{"formula": "Ca₃Al₂Sb₄", "sg": "Pnnm, orthorhombic", "xc": "r²SCAN+rVV10", "⟨V_Bader⟩(Ca) [Å³]": 15.1, "⟨V_Bader⟩(Al) [Å³]": 10.8, "⟨V_Bader⟩(Sb) [Å³]": 48.3}
{"formula": "TiNi₂Pt₉", "sg": "P4/mmm, tetragonal", "xc": "r²SCAN", "mean atomic volume [Å^3/atom]": 14.5}
{"formula": "TaNi₁₄Sn", "sg": "P4/mmm, tetragonal", "xc": "r²SCAN", "Ta 5d PDOS per atom integrated over occupied states": 4.1, "centroid of the occupied Ta 5d PDOS (EF = 0) [eV]": -3.51, "Ni 3d PDOS per atom integrated over occupied states": 8.8, "centroid of the occupied Ni 3d PDOS (EF = 0) [eV]": -2.23, "Sn 5s PDOS per atom integrated over occupied states": 1.4, "centroid of the occupied Sn 5s PDOS (EF = 0) [eV]": -9.19}
{"formula": "SrGa₂Sb₂O₇", "sg": "R32, rhombohedral", "xc": "r²SCAN", "Vzz(Sr) [×10²¹ V/m²]": -3.51, "EFG asymmetry (Sr)": 0.00, "Sr quadrupolar coupling constant CQ (absolute value) [MHz]": 25.8, "highest NQR transition frequency for Sr [MHz]": 4.31, "Vzz(Ga) [×10²¹ V/m²]": -0.65, "EFG asymmetry (Ga)": 0.00}
{"formula": "KNaGeO₃", "sg": "Pna2₁, orthorhombic", "xc": "r²SCAN", "conduction-band effective mass [m₀]": 0.45}
{"formula": "Hf₂Ni₃Al", "sg": "P6₃/mmc, hexagonal", "xc": "r²SCAN", "Ni quadrupolar coupling constant CQ (absolute value) [MHz]": 0.719, "highest NQR transition frequency for Ni [MHz]": 0.368, "Vzz(Al) [×10²¹ V/m²]": -0.41, "EFG asymmetry (Al)": 0.00, "Al quadrupolar coupling constant CQ (absolute value) [MHz]": 1.44, "highest NQR transition frequency for Al [MHz]": 0.432}
{"formula": "Ba₃Pb₂Cl₁₀", "sg": "R3̄m, rhombohedral", "xc": "r²SCAN+rVV10", "computed bandgap energy [eV]": 4.32}
{"formula": "BaAlNbO5", "sg": "C2/c", "xc": "r²SCAN", "remark": "elastically unstable", "elastic constant C44 [GPa]": -15.2, "elastic constant C55 [GPa]": 94.9, "elastic constant C66 [GPa]": 58.6, "elastic constant C15 [GPa]": 65.7, "elastic constant C25 [GPa]": 12.2, "elastic constant C35 [GPa]": -22.8}
{"formula": "Mg₂Ag₃Al", "sg": "Cmcm, orthorhombic", "xc": "r²SCAN", "product of resistivity and electron mean free path along the least favourable axis [×10⁻¹⁶ Ω m²]": 12.4}
{"formula": "Ba₂Ag₂F₇", "sg": "C2/m, monoclinic", "xc": "r²SCAN", "bulk/shear modulus ratio": 3.14, "longitudinal speed of sound [km s⁻¹]": 3.51, "transverse acoustic velocity [km s⁻¹]": 1.66, "average sound speed v_avg [km s⁻¹]": 1.87, "characteristic Debye temperature Θ [K]": 216, "minimum lattice thermal conductivity κ_min [W/(m·K)]": 0.57}
{"formula": "Li₃Y₂BiSe₆", "sg": "C2/m, monoclinic", "xc": "r²SCAN", "⟨V_Bader⟩(Li) [Å³]": 4.1, "⟨V_Bader⟩(Y) [Å³]": 15.1, "⟨V_Bader⟩(Bi) [Å³]": 22.6, "⟨V_Bader⟩(Se) [Å³]": 36.4}
{"formula": "Tl₃Sc₂VSe₆", "sg": "C2/m, monoclinic", "xc": "r²SCAN+rVV10", "⟨V_Bader⟩(Tl) [Å³]": 28.2, "⟨V_Bader⟩(Sc) [Å³]": 10.8, "⟨V_Bader⟩(V) [Å³]": 11.2, "⟨V_Bader⟩(Se) [Å³]": 30.1}